| formula | functional | remark | result |
|---|---|---|---|
| YN(100)/cubic LaAlO₃(100) junction | r²SCAN+rVV10 with HSE06 band edges | - | valence-band edge of the film above that of the substrate 3.02 eV; conduction-band edge of the film above that of the substrate -0.781 eV |
| TaN(101̄1) [P6̄2m] grown on cubic ZnS(110) | r²SCAN+rVV10 | this method failed a lab check: work of separation | separation work 1.58 J/m2 |